First-principles data

When Li on Ga's site next to Mn on Ga's site in wurtzite GaN in P63mc (charge -1, Cs symmetry, local vibrational mode: the highest of 7, mostly of atoms other than the defect's Li) is calculated with r2SCAN (remark: may lie within the host's longitudinal optical band), the squared amplitude of the normalised mass-weighted eigenvector on one N atom at a distance of 2.19 Å from the defect Li is 0.48, the mode KE fraction on one nearby Mn is 0.09, the squared amplitude of the normalised mass-weighted eigenvector on one N atom at a distance of 2.02 Å from the defect Li is 0.08, the squared amplitude of the normalised mass-weighted eigenvector on one N atom at a distance of 2.00 Å from the defect Li is 0.06 and the squared amplitude of the normalised mass-weighted eigenvector on one N atom at a distance of 1.99 Å from the defect Li is 0.05.
When S incorporated on the O sublattice complexed with N incorporated on the O sublattice in OZn (charge -1, C1 symmetry, local vibrational mode: the highest of 4) is calculated with r2SCAN, the fraction of the mode's kinetic energy localized on the defect's N atom is 0.86, the fractional contribution to the mode kinetic energy from a Zn neighbour 1.90 Å away from the N of the defect is 0.04, the fractional contribution to the mode kinetic energy from a Zn neighbour 1.91 Å away from the N of the defect is 0.03 and the inclination to the c axis of the motion of the nitrogen atom in the defect is 72 degrees.
We ran r2SCAN on Si incorporated on the Ga sublattice complexed with C incorporated on the O sublattice in β-Ga2O3 in C2/m (charge 0, at a 3-fold site of O and a 4-fold site of Ga, C1 symmetry, local vibrational mode: the 3rd highest of 4) (remark: may lie within the host's longitudinal optical band) and found that its fraction of the mode's kinetic energy localized on the defect's C atom is 0.80, its squared amplitude of the normalised mass-weighted eigenvector on one O atom at a distance of 1.67 Å from the defect Si is 0.08 and its fractional contribution to the mode kinetic energy from a Ga neighbour 1.89 Å away from the C of the defect is 0.04.
When O incorporated on the As sublattice in AlAs (charge -1, Cs symmetry, local vibrational mode: the 8th highest of 8, mostly of atoms other than the defect's O, in a phonon gap) is calculated with r2SCAN, the kinetic energy distribution (KED) fraction for the more strongly contributing of 2 Al atoms located 1.85 Å from the defect O is 0.16, the fractional contribution to the mode's kinetic energy from the smaller contributor of 2 aluminum atoms 1.85 Å from the defect's oxygen is 0.13, the normalized kinetic energy distribution (KED) weight of the As atom contributing most to the mode out of 3 nearby is 0.11, the fraction of the mode's kinetic energy on a nearby As atom (2nd largest contribution among 3 such atoms) is 0.10, the fraction of the mode's kinetic energy localized on the defect's O atom is 0.09 and the squared amplitude of the normalised mass-weighted eigenvector on one Al atom at a distance of 1.98 Å from the defect O is 0.06.
We ran r2SCAN on Mg incorporated on the In sublattice complexed with Be incorporated on the In sublattice in InP (charge 0, Cs symmetry, local vibrational mode: the 2nd highest of 11 found about its light atoms) (remark: the defect has a further local mode, which wasn't calculated; further local modes may be missing) and found that its fraction of the mode's kinetic energy localized on the defect's Be atom is 0.83, its kinetic energy fraction of the mode localized on the larger contributor of the 2 P neighbors at 2.19 Å from the defect Be is 0.08, its lesser of the fractional contributions to the mode kinetic energy from the 2 P neighbours 2.19 Å away from the Be of the defect is 0.08 and its displacement angle θ relative to ⟨110⟩ (defect Be) is 0 degrees.
When Si on Hf's site next to interstitial O in HfO2 in Pca21 (charge +2, at a 3-fold site of O, C1 symmetry, local vibrational mode: the 2nd highest of 4) is calculated with r2SCAN, the kinetic energy distribution (KED) fraction for the more strongly contributing of 2 O atoms located 1.66 Å from the defect Si is 0.40, the fraction of the mode's kinetic energy localized on the defect's Si atom is 0.34 and the fractional contribution to the mode's kinetic energy from the smaller contributor of 2 oxygen atoms 1.66 Å from the defect's silicon is 0.16.
We ran r2SCAN on Ge on C's site next to interstitial C in C in Fd-3m (charge -2, Cs symmetry, local vibrational mode: the 3rd highest of 5 found about its light atoms, mostly of atoms other than the defect's C) (remark: the defect has a further local mode, which wasn't calculated) and found that its fractional contribution to the mode kinetic energy from one C neighbor 1.33 Å from the defect's C is 0.36, its normalized kinetic energy distribution (KED) weight of the C atom contributing most to the mode out of 4 nearby is 0.10, its fraction of the mode's kinetic energy on a nearby C atom (2nd largest contribution among 4 such atoms) is 0.10, its fractional contribution to the mode kinetic energy from one C neighbor 1.38 Å from the defect's C is 0.07, its mode kinetic energy fraction on the 3rd-largest contributor of 4 nearby C atoms is 0.05 and its squared amplitude of the normalised mass-weighted eigenvector on a nearby C atom (4th largest value among 4 such atoms) is 0.03.
When B on Ge's site next to Si on Ge's site in diamond-cubic Ge in Fd-3m (at the measured lattice, charge -1, C3v symmetry, local vibrational mode: the 4th highest of 4) is calculated with r2SCAN, the 2nd largest fractional contribution to the mode kinetic energy among the 3 Ge neighbours 2.17 Å away from the B of the defect is 0.03, the 3rd highest kinetic energy distribution (KED) fraction among the 3 germanium atoms 2.17 Å from the defect's boron is 0.03 and the displacement angle θ relative to ⟨111⟩ (defect Si) is 0 degrees.
When Li incorporated on the In sublattice in c-In2O3 (charge 0, C2 symmetry, local vibrational mode: the 2nd highest of 3, in a phonon gap) is calculated with r2SCAN (remark: less sure, as it changed much in a smaller cell), the fraction of the mode's kinetic energy localized on the defect's O atom is 0.15, the mode kinetic energy fraction on O at 1.51 Å from the defect's O is 0.13, the mode KE fraction on one nearby O is 0.08, the kinetic energy distribution (KED) fraction for the more strongly contributing of 2 O atoms located 2.23 Å from the defect Li is 0.02 and the fractional contribution to the mode's kinetic energy from the smaller contributor of 2 oxygen atoms 2.23 Å from the defect's lithium is 0.02.
When the O vacancy complexed with Al incorporated on the La sublattice in A-La2O3 (charge +2, at a 6-fold site of O, 4-fold site of O and a 4-fold site of O, C1 symmetry, local vibrational mode: the 2nd highest of 4, mainly a stretch of O-Al) is calculated with r2SCAN, the squared amplitude of the normalised mass-weighted eigenvector on one O atom at a distance of 1.80 Å from the defect Al is 0.54, the fraction of the mode's kinetic energy localized on the defect's Al atom is 0.23, the squared amplitude of the normalised mass-weighted eigenvector on one O atom at a distance of 1.81 Å from the defect Al is 0.13 and the inclination to the c axis of the motion of the aluminum atom in the defect is 85 degrees.
When Si incorporated on the Y sublattice complexed with N incorporated on the O sublattice in cubic O3Y2 (charge +3, C1 symmetry, local vibrational mode: the 5th highest of 5, shared by the defect's Si and N) is calculated with r2SCAN, the fraction of the mode's kinetic energy localized on the defect's N atom is 0.64, the fraction of the mode's kinetic energy localized on the defect's Si atom is 0.16, the squared amplitude of the normalised mass-weighted eigenvector on one O atom at a distance of 1.64 Å from the defect Si is 0.08, the squared amplitude of the normalised mass-weighted eigenvector on one O atom at a distance of 1.65 Å from the defect Si is 0.07, the squared amplitude of the normalised mass-weighted eigenvector on one O atom at a distance of 1.40 Å from the defect N is 0.03 and the displacement angle θ relative to ⟨111⟩ (defect N) is 2 degrees.
We ran r2SCAN on the O vacancy complexed with N incorporated on the O sublattice in cuprite (Cu2O) (charge -1, Cs but nearly C3v symmetry, local vibrational mode: the 3rd highest of 3) (remark: the structure may be metastable in r2SCAN) and found that its fraction of the mode's kinetic energy localized on the defect's N atom is 0.76, its kinetic energy fraction of the mode localised on the largest contributor of the 3 Cu neighbours at 1.80 Å from the defect N is 0.10, its 2nd largest fractional contribution to the mode kinetic energy among the 3 Cu neighbours 1.80 Å away from the N of the defect is 0.04, its 3rd highest kinetic energy distribution (KED) fraction among the 3 copper atoms 1.80 Å from the defect's nitrogen is 0.03 and its displacement angle θ relative to ⟨100⟩ (defect N) is 27 degrees.